formula	symmetry	method	result
orthorhombic HfCdCs2S4	Fddd	r2SCAN+rVV10	electrons per atom (filled shells, Cs 5p) 6.0; band centre from the valence band top (filled shells, Cs 5p) -7.30 eV; electrons per atom (filled shells, Cd 4d) 10; band centre from the valence band top (filled shells, Cd 4d) -7.41 eV; electrons per atom (filled shells, Hf 5d) 2.9; electrons per atom (filled shells, S 3p) 4.9
triclinic Cr2Ti3VP6O24	P1	r2SCAN+U	electrons per atom (filled shells, P 3p) 1.0; band centre from the valence band top (filled shells, P 3p) -7.72 eV; electrons per atom (filled shells, O 2p) 5.0; band centre from the valence band top (filled shells, O 2p) -5.48 eV
AgRhCl4	C2/m	r2SCAN+rVV10	electrons per atom (filled shells, Ag 4d) 9.9; band centre from the valence band top (filled shells, Ag 4d) -2.17 eV; electrons per atom (filled shells, Rh 4d) 7.6; band centre from the valence band top (filled shells, Rh 4d) -3.08 eV; electrons per atom (filled shells, Cl 3p) 5.3; band centre from the valence band top (filled shells, Cl 3p) -3.80 eV
La3RhO6	R-3	r2SCAN	electrons per atom (filled shells, La 5d) 1.2; band centre from the valence band top (filled shells, La 5d) -3.60 eV; electrons per atom (filled shells, La 4f) 0.2; band centre from the valence band top (filled shells, La 4f) -2.62 eV; electrons per atom (filled shells, Rh 4d) 7.3; band centre from the valence band top (filled shells, Rh 4d) -2.45 eV
orthorhombic AlZn2Sr	Pnma	r2SCAN	electrons per atom (filled shells, Zn 3d) 10; band centre from the Fermi level (filled shells, Zn 3d) -7.55 eV; electrons per atom (filled shells, Al 3p) 3.1; band centre from the Fermi level (filled shells, Al 3p) -2.48 eV
InAl7N8	Cm	r2SCAN	electrons per atom (filled shells, N 2p) 4.5; band centre from the valence band top (filled shells, N 2p) -2.35 eV
tetragonal Pd2ZrLa	P4/mmm	r2SCAN	electrons per atom (filled shells, La 5d) 2.2; band centre from the Fermi level (filled shells, La 5d) -1.77 eV; electrons per atom (filled shells, La 4f) 0.2; band centre from the Fermi level (filled shells, La 4f) -1.62 eV; electrons per atom (filled shells, Zr 4d) 2.9; band centre from the Fermi level (filled shells, Zr 4d) -2.68 eV
orthorhombic AlIn5Y6	Cmmm	r2SCAN	electrons per atom (filled shells, Y 4d) 2.1; band centre from the Fermi level (filled shells, Y 4d) -2.07 eV; electrons per atom (filled shells, In 5s) 1.2; band centre from the Fermi level (filled shells, In 5s) -6.00 eV; electrons per atom (filled shells, In 5p) 2.2; band centre from the Fermi level (filled shells, In 5p) -2.33 eV
tetragonal Sn6ScPu	P4/mmm	r2SCAN	electrons per atom (filled shells, Sn 5s) 1.5; band centre from the Fermi level (filled shells, Sn 5s) -7.14 eV; electrons per atom (filled shells, Sn 5p) 2.5; band centre from the Fermi level (filled shells, Sn 5p) -3.34 eV
orthorhombic Ni2MgLa2	Cmmm	r2SCAN	electrons per atom (filled shells, La 5d) 2.5; band centre from the Fermi level (filled shells, La 5d) -1.89 eV; electrons per atom (filled shells, La 4f) 0.2; band centre from the Fermi level (filled shells, La 4f) -1.44 eV; electrons per atom (filled shells, Ni 3d) 8.9; band centre from the Fermi level (filled shells, Ni 3d) -1.77 eV
LaZnSn	P63/mmc	r2SCAN	electrons per atom (filled shells, Sn 5s) 1.4; band centre from the Fermi level (filled shells, Sn 5s) -7.60 eV; electrons per atom (filled shells, Sn 5p) 3.4; band centre from the Fermi level (filled shells, Sn 5p) -2.18 eV
monoclinic ordered Na0.5Li0.5SbS2	C2	r2SCAN	electrons per atom (filled shells, Sb 5s) 1.8; band centre from the valence band top (filled shells, Sb 5s) -8.72 eV; electrons per atom (filled shells, Sb 5p) 2.4; electrons per atom (filled shells, S 3p) 4.8; band centre from the valence band top (filled shells, S 3p) -2.90 eV